First-principles data

[HSE] Sb3SeI7 in P3m1: calculated E_g (monolayer) = 2.09 eV
[r²SCAN+rVV10] ZnSnGe2Cl8 in P-1: calculated E_g (monolayer) = 3.43 eV, calculated E_g (monolayer, with SOC) = 3.37 eV
[HSE] BaV2F12 in C2: calculated E_g (monolayer) = 5.00 eV
[r²SCAN+rVV10] Pd2RhSe6 in C2/m: calculated E_g (monolayer) = 0.00 eV
[r²SCAN+rVV10] MoSeS in R3m: calculated E_g (monolayer) = 1.64 eV, calculated smallest direct gap of the isolated layer = 1.68 eV
[HSE] PO2 in P21/m: calculated E_g (monolayer) = 6.47 eV
[HSE] GeSeS in Pmm2: calculated E_g (monolayer) = 1.48 eV
[r²SCAN+rVV10] BaNiCu in P21/m: calculated E_g (monolayer) = 0.00 eV
[r²SCAN+rVV10] GaS2 in P-1: calculated E_g (monolayer) = 1.69 eV
[HSE] PtTeSe4 in C2/m: calculated E_g (monolayer) = 1.07 eV
[r²SCAN+rVV10] La3C2 in P-3m1: calculated E_g (monolayer) = 0.00 eV
[HSE] CdGeI4 in C2/m: calculated E_g (monolayer) = 2.81 eV
[HSE] NiPS in Pbcn: calculated E_g (monolayer) = 2.37 eV
[r²SCAN+rVV10] ZrTi2Te6 in P-31m: calculated E_g (monolayer) = 0.00 eV
[r²SCAN+rVV10] C7H14AgF3O3S4Si in P21: calculated E_g (monolayer) = 3.62 eV, calculated smallest direct gap of the isolated layer = 3.66 eV
[r²SCAN+rVV10] BaAg2(CO3)2 in P-3: calculated E_g (monolayer) = 3.12 eV, calculated smallest direct gap of the isolated layer = 3.76 eV
[HSE] TlSb3F18 in P-3: calculated E_g (monolayer) = 4.94 eV
[HSE] Ca2CuO2Br2 in I4/mmm: calculated E_g (monolayer) = 3.03 eV
[HSE] Sb2Te3 in P-3m1: calculated E_g (monolayer) = 1.08 eV
[HSE] AlSe in P63/mmc: calculated E_g (monolayer) = 2.68 eV
[r²SCAN+rVV10] Ca(H2PO2)2 in C2/c: calculated E_g (monolayer) = 6.31 eV, calculated smallest direct gap of the isolated layer = 6.33 eV
[r²SCAN+rVV10] SiP in Cmc21: calculated E_g (monolayer) = 2.15 eV, calculated smallest direct gap of the isolated layer = 2.19 eV
[HSE] MgSiS3 in P21/m: calculated E_g (monolayer) = 3.05 eV
[HSE] CoSeO3·H2O in P21/c: calculated E_g (monolayer) = 4.74 eV